DFT results

According to r2SCAN-D4/SMD//B3LYP-D4, the aqueous oxidation of the Ge-Ge bond of GeH2(GeH3)-GeH3 (a cluster model of germanium) by H2O2 with H3O⁺ (3 further explicit waters, etchant at 1 mol/L, its parts already together, one-step oxidation) (remark: this method missed its lab check; the change with temperature is unreliable; ωB97M-V's barriers for Ge and SiGe are far above those from measured etch rates) has a log10 of the Eyring rate per bond in s⁻¹ (80 °C, 1 mol/L of preassociated etchant) of -2.0. According to transition-state theory on r2SCAN+rVV10 (no better than guessing on published processes), the initial uptake of Si(NCO)4 with no inhibitor on clean Mo(110) vs. amorphous SiO2 with 4.1 OH/nm² (precursor at 10 Pa) (remark: this method missed its lab check on sticking probabilities; first steps on ideal surfaces, not a film's selectivity; one patch of a glass that a learned potential made; the reference surface relaxed to a lower form; the slab has a lower form; this approach missed its lab check on selectivity; uptake on Mo(110) may be too high) has a log10 of the uptake rate on Mo(110) over that on SiO2 (150 °C) of 9.9, a log10 of the uptake rate on Mo(110) over that on SiO2 (250 °C) of 9.5 and a log10 of the uptake rate on Mo(110) over that on SiO2 (350 °C) of 9.2. According to rev-vdW-DF2//r2SCAN+rVV10, the reaction O-H* + AlCl3 → O-AlCl2* + HCl (first ligand exchange) on hydroxylated (101) surface of α-cristobalite SiO2, 4.9 OH nm⁻², all single silanols (1.63 nm² cell) (remark: not checked against measurements) has an adsorption energy before reaction (negative if bound) of -1.52 eV, a reaction energy (from the separated reactants to the separated products) of -1.19 eV, a reaction energy (from the separated reactants to the adsorbed products, before desorption) of -1.50 eV and a desorption energy of the gaseous product of 0.32 eV. According to HISS, P on N's site in beta-Si3N4 (P63/m) (on the N site with 3 Si neighbours at a mean 1.74 Å, net spin 0 μB at charge 0 and 1 μB at charge -1) (remark: one charge is never the lowest (negative U)) has a mass-weighted displacement ΔQ between the charge states (0/-1) of 2.31 amu^½ Å and a largest displacement of an atom between the charge states (0/-1) of 0.26 Å. At the r²SCAN level, B on C's site next to B on C's site in 4H-SiC (P63mc) (in its lowest form at each charge) (remark: not checked against measurements) shows a lowest principal value of the elastic dipole (positive if it expands the crystal) (charge 0) of -4.6 eV, a middle principal value of the elastic dipole (positive if it expands the crystal) (charge 0) of 20.9 eV and a highest principal value of the elastic dipole (positive if it expands the crystal) (charge 0) of 21.7 eV. According to r2SCAN + Landauer transport, the fcc Ir(111) / Al-terminated θ-CuAl2(110) junction (listed from the bottom up, matched at 3:1 surface cells, strained by up to 2%, close-packed rows parallel) (remark: this method missed its lab check on sharp joins of pure metals; an idealized interface) has a specific resistance of 1.65 fΩ m², a mean electron reflection probability (incident from the lower Ir) of 78.3 %, a mean electron reflection probability (incident from the upper CuAl2) of 55.1 % and a Landauer conductance per area of 0.4032 ×10¹⁵ S/m². According to r2SCAN molecular dynamics, one impact of a neutral 25 eV Cl atom on bare Si(100), with buckled dimers (p(2×2)) (incident along the normal, aimed at a point 0.1 Å from the highest Si atom, on a line that passes 0.10 Å from Si at the top and 1.82 Å from Si 1.4 Å below the top, slab at 0 K, depths below the host's highest atom, negative above it) (remark: one trajectory, not a mean) has a kinetic energy of the projectile (at 0.8 fs) of 25.74 eV, a kinetic energy of the projectile (at 6.1 fs) of 26.31 eV, a kinetic energy of the projectile (at 11.3 fs) of 27.56 eV, a kinetic energy of the projectile (at 16.4 fs) of 27.96 eV, a kinetic energy of the projectile (at 22.2 fs) of 8.41 eV and a kinetic energy of the projectile (at 23.3 fs) of 4.24 eV. At the ωB97M-V//ωB97X-D3(BJ) level, gaseous CH2FCHF2 (name: 1,1,2-trifluoroethane) shows an adiabatic ionization energy of 11.36 eV. According to rev-vdW-DF2 on r2SCAN+rVV10 geometries, a lone Ru atom on free-standing graphene with a divacancy edge-decorated by one H per rim atom (4 rim atoms) (remark: not checked against measurements; a trap on the path costs more to leave; leaving the opening costs more) has a barrier to pass through the sheet from where it lands of 0.09 eV. At the DFT-LDA level, wurtzite AlN with Zn on 8.33% of the cation sites and Si on 8.33% of the cation sites ((0001) film at +1% biaxial strain, one quasi-random Al40Zn4Si4N48 cell) (remark: the same calculation in r2SCAN+rVV10 missed its lab check) shows an optical permittivity perpendicular to c of 4.63 and an optical permittivity along c of 4.86. According to r²SCAN, Si at the (10-13)[1-210] symmetric tilt grain boundary in hcp Ru (substituting on the most open Ru site, one solute atom per 0.67 nm²) (remark: this method missed its lab check) has a segregation energy from a substitutional site in bulk Ru (negative if bound) of -0.10 eV. At the LC-ωPBE level, a Si dangling bond back-bonded to two Si atoms and one O atom near the interface of the HfO2/nitrided SiO2/Si(001) stack (0.4 Å into the Si from interface 1, the upper (001) face of Si against SiO2, total charge 0, reaction: Si• + H2 → Si-H + H) (remark: one path at one site in one model; the released atom ends up bonded, not free; the same calculation in HSE06 missed its lab check) shows a forward barrier of 0.82 eV. At the HSE06 on r2SCAN+rVV10 geometries level, wurtzite-type AlN with beryllium substituted on 4.17% and hafnium on 4.17% of the cation sites (stress-free, one quasi-random Al44Be2Hf2N48 cell) (remark: this method missed its lab check) shows a calculated band gap (counting any defect levels) of 5.31 eV. At the r²SCAN level, a Ga atom (neighbours O at 1.80, 1.83, 1.87 and 1.93 Å; nearest metal Ga at 3.05 Å; 2.4 Å from the defect) at interstitial H (charge +1; as a hydroxyl; nearest metals Ga at 2.4 Å, Zn at 2.6 Å, In at 2.7 Å, Ga at 2.8 Å and In at 2.9 Å) in amorphous In-Ga-Zn oxide (In:Ga:Zn = 2:2:1) (remark: such values missed their lab check; a learned potential made the glass; the sign means little, as η is near 1) shows a quadrupole coupling C_Q of ⁷¹Ga of 20.0 MHz and a field-gradient asymmetry η of 0.93. According to r²SCAN, an In atom (bonded to 6 O; 3.93 Å from the defect) at interstitial H (charge -1; as H on metal; nearest metals Ga at 1.6 Å, Zn at 1.8 Å, Zn at 2.9 Å, Zn at 3.2 Å and Zn at 3.3 Å) in non-crystalline InGaZnO4 (remark: not checked against measurements; a learned potential made the glass; the structure isn't a minimum in HSE06; usually not the lowest form at this charge; without the cell's charged background, about 0.2 eV higher per unit of positive charge; with the core hole its sign may differ) has an initial-state In 1s binding-energy shift (relative to its element's mean in the defect-free film) of -0.09 eV and an initial-state In 1s binding-energy shift (relative to the same atom without the defect) of -0.18 eV. At the HSE06 on r2SCAN geometries level, a Ga atom (bonded to 4 O; 3.73 Å from the defect) at an O vacancy (charge 0; the missing O was bonded to 3 Ga; nearest metals Ga at 1.3 Å, Ga at 1.7 Å, Ga at 3.0 Å, Ga at 3.2 Å and Ga at 3.3 Å) in non-crystalline Ga2O3 (remark: such values missed their lab check; a learned potential made the glass; includes a lasting rearrangement of the glass) shows a quadrupole coupling C_Q of ⁷¹Ga of -13.7 MHz.